GGA-PBEsol gives a (11-20) film of Al1 B1 N2 (around 7 Å thick, {110} surface in the parent cubic setting) a unit-cell edge length a of 4.931 Å, a unit-cell parameter b of 4.952 Å, a mean distance to the closest neighbouring atom of 1.593 Å and a geometric thickness (center to center of the outermost atoms) of 5.975 Å.
DFT-LDA gives the (100) face of rutile vanadium dioxide in No. 136 (film 6.9 angstroms in thickness) (remark: doubtful: it includes the strain energy of another functional's geometry) a surface energy γ of 1.04 J m⁻².
r2SCAN meta-GGA gives Cd1 Pb3 S2 Te2 in No. 12 a unit-cell edge length a of 7.532 Å, a unit-cell parameter b of 4.352 Å, a unit cell dimension c of 14.34 Å, a theoretical density of 7.562 g/cm3, a mean distance to the closest neighbouring atom of 3.010 Å and a mean separation ⟨d⟩ between sulfur and its 6 closest neighbors of 3.007 Å.
MACE-MPA-0 (machine-learned potential) gives S substituting for Cl in YOCl in P4/nmm (under -1.5% of biaxial strain in the (001) plane, 1 in 8) (remark: doubtful: it relaxed to a cell whose proportions differ from the given one's by over 8%) an energy of substitution of 1.53 eV.
r2SCAN meta-GGA predicts that a Cd-for-Al substitution (CdAl) in Al1 As2 Ga3 P2 in No. 1 (1 of 4 replaced) has a unit-cell edge length a of 3.954 Å, a unit-cell parameter b of 6.844 Å, a unit cell dimension c of 6.828 Å, an average distance from the dopant site to its 4 nearest neighbors of 2.539 Å and a relative variation of the volume per atom of 1.232 %.
SevenNet-0 (machine-learned potential) predicts that Cd substituting for Ag (site 2 of 2) in Ag3Cu3N2 in P-4m2 (1 in 12) has an energy of substitution of -0.26 eV.
PET-OMat-S (machine-learned potential) gives the (10-10) face of Hf1 N3 Zr2 in No. 164 (film 5.5 angstroms in thickness) a surface energy γ of 2.35 J m⁻².
PBE0@PBE predicts that the (100) face of Al4 F3 N3 in No. 5 (film 12.2 angstroms in thickness) has an ionisation energy of 6.11 eV.
GGA-PBE predicts that the (110) surface of Rh2CdPb3 in Fmm2 (7.5 Å film) has a density of states within about 0.2 eV of the Fermi energy of 0.682 states/eV per atom.
GGA-PBE gives the (110) surface of BiTaO4 in I41/amd (7.9 Å film) an ionisation energy of 7.33 eV.
RPBE gives Ag1 In1 Ti2 in No. 99 a calculated VBM–CBM gap of 0.00 eV.
r2SCAN meta-GGA gives a neutral Mo vacancy (site 3 of 4) in TiMo2SiC4 in P3m1 (48-atom cell) a density of states within about 0.4 eV of the Fermi energy of 0.332 states/eV per atom.
DFT-LDA predicts that the (11-20) surface of TaNbC2 in P-6m2 (7.3 Å film) has a density of states within about 0.2 eV of the Fermi energy of 0.522 states/eV per atom.
GGA-PBEsol predicts that Ag1 Pd2 Sn2 in No. 156 has a wavenumber of the lowest-lying optical phonon at the Brillouin zone centre (negative if imaginary) of 78.51 cm^-1.
GGA-PBEsol gives a neutral Ge-on-Si antisite (next to 4 Ge, 3 Nb, 1 Si and 2 W) in NbWGeSi3 in Pm (24-atom cell) a density of states within about 0.4 eV of the Fermi energy of 0.267 states/eV per atom.
GGA-PBE predicts that a neutral H interstitial in A15 Mo3Al in Pm-3n (32-atom cell) has a density of states within about 0.4 eV of the Fermi energy of 0.455 states/eV per atom.